Calculated properties

crystal; system; method; remark; result
gas-phase insertion Pt(CH3)3Cp + SiH2 → Pt(SiH2CH3)(CH3)2Cp; -; PBE0-D3(BJ)//ωB97X-D3(BJ); the same calculation in ωB97M-V missed its lab check on activation energies; ΔH‡ (298 K, singlet path, vs. separated reactants) -19.4 kJ/mol
the gas-phase reaction MoI3 + NH3 → MoI2(NH2) + HI; -; ωB97M(2)//PBE0-D3(BJ); "not checked against measurements; the barrier from the reactants' complex may be much higher"; Δ‡H (one step, 298 K, from separated reactants) 74.8 kJ/mol
gas-phase reaction WHF4 → WF3 + HF; -; ωB97M-V//PBE0-D3(BJ); "not checked against measurements; the products need a change of spin"; "enthalpy of activation at 298 K (one step) 192.1 kJ/mol; Δ‡G (one step, 298 K, 1 bar) 190 kJ/mol; Δ‡G (one step, 500 K, 1 bar) 189 kJ/mol; Δ‡G (one step, 700 K, 1 bar) 189 kJ/mol"
WO₂Cl + CH₃Cl abstraction channel of the gas-phase WO₂Cl₂ + CH₃ reaction; -; PBE0-D3(BJ)//ωB97X-D3(BJ); "the same calculation in ωB97M-V missed its lab check on activation energies; the saddle lies below the separated products; strong spin-orbit coupling is left out"; 298 K activation enthalpy for the doublet channel measured from the separated-reactant asymptote 48.7 kJ/mol
gas-phase reaction Ti(MeCp)(OtBu)3 → Ti(MeCp)(OH)(OtBu)2 + Me2C=CH2; -; ωB97M-V//PBE0-D3(BJ); not checked against measurements; "enthalpy of activation at 298 K (one step) 228.5 kJ/mol; Δ‡G (one step, 298 K, 1 bar) 227 kJ/mol; Δ‡G (one step, 500 K, 1 bar) 226 kJ/mol; Δ‡G (one step, 700 K, 1 bar) 224 kJ/mol"
gas-phase reaction Ru(EtCp)Et(CO)2 + NH3 → Ru(EtCp)(NH2)(CO)2 + C2H6; -; r2SCAN-D4//PBE0-D3(BJ); "not checked against measurements; the barrier from the reactants' complex may be much higher"; Δ‡H (one step, 298 K, from separated reactants) 204.8 kJ/mol
oxidative addition reaction Rh(Me-amd)(CO)(g) + NH₃(g) → RhH(Me-amd)(NH₂)(CO)(g); Me-amd: N,N'-dimethylacetamidinate; PBE0-D3(BJ)//ωB97X-D3(BJ); the same calculation in ωB97M-V missed its lab check on activation energies; ΔH‡ (298 K, singlet path, vs. separated reactants) -0.9 kJ/mol
the gas-phase reaction GeH4 → GeH2 + H2; -; r2SCAN-D4//PBE0-D3(BJ); the same calculation in ωB97M-V missed its lab check; enthalpy of activation at 298 K (one step) 191.5 kJ/mol